DFT results

## HgCdZnMgSe4 (space group Pm)
DFT (LDA) results
remark: doubtful
hole mass (harmonic mean over directions): 0.553 m_e

## ZnSr2N2 (space group I4/mmm)
DFT-PBEsol results
remark: doubtful
hole mass (harmonic mean over directions): 0.740 m_e